First-principles data

* ZrGe2Si3O12 in P1, no. 1: MACE-MPA-0+D3(BJ) (machine-learned potential) enthalpy of formation -2.63 eV atom⁻¹
* ZnO in P42/mnm, no. 136: MACE-MPA-0 (machine-learned potential) enthalpy of formation -1.54 eV atom⁻¹; vs measured: ZnO (hexagonal, P63mc): formation enthalpy -350.5 kJ/mol (298 K)
* CdHgTe2 in P3m1: PET-MAD-S 1.6 (machine-learned potential) enthalpy of formation -0.39 eV atom⁻¹
* HfZrS2Te2 in Pm, no. 6, two-dimensional structure, 1L nanosheet: optB88-vdW enthalpy of formation -1.27 eV atom⁻¹
* GeSi5 in Imm2: LAK (remark: doubtful: it includes the strain energy of another functional's geometry) enthalpy of formation 0.02 eV atom⁻¹
* Ca2SbBr in P-6m2, no. 187: PET-OMat-S (machine-learned potential) enthalpy of formation -1.33 eV atom⁻¹
* PtCuAl4 in R-3m, no. 166: AM05 (remark: doubtful: it includes the strain energy of another functional's geometry) enthalpy of formation -0.48 eV atom⁻¹
* K2Al2ZrO6 in R-3m: PBEsol (remark: doubtful: it includes the strain energy of another functional's geometry) enthalpy of formation -2.59 eV atom⁻¹
* C49 ZrSi2: PBE enthalpy of formation -0.66 eV atom⁻¹; vs measured: formation enthalpy -162 kJ/mol
* Zn2Sn3O8 in P63mc, no. 186: LAK (remark: doubtful: it includes the strain energy of another functional's geometry) enthalpy of formation -1.87 eV atom⁻¹
* Sb4Se3S3, two-dimensional structure: LDA enthalpy of formation -0.26 eV atom⁻¹
* HfZrSe4 in C2/m, sheet, 1 layer: r²SCAN+rVV10 (remark: doubtful: it includes the strain energy of another functional's geometry) enthalpy of formation -1.49 eV atom⁻¹